Calculated properties

H2O2 adsorbed on the Rh(111) surface with 1.9 preadsorbed EtCp ligands per nm², slab cell with a surface area of 1.57 nm²
functional: rev-vdW-DF2
shortest bond from adsorbate O to surface Rh: 2.28 Å
longest O-H bond length within the adsorbate: 1.00 Å
O-O bond length within the adsorbate: 1.50 Å